{"formula": "monoclinic LiHo3Ge2O8F2", "sg": "C2/c", "case": "at 300 K", "xc": "DFT (r2SCAN)", "frequency below which heat is carried (50%) [cm-1]": 47, "frequency below which heat is carried (90%) [cm-1]": 128}